{"formula": "YAlSe3", "sg": "Cmc2_1, no. 36", "xc": "r2SCAN+rVV10", "mean on-site force constant Φii of Y [N/m]": 131, "mean on-site force constant Φii of Al [N/m]": 161, "mean on-site force constant Φii of Se [N/m]": 114}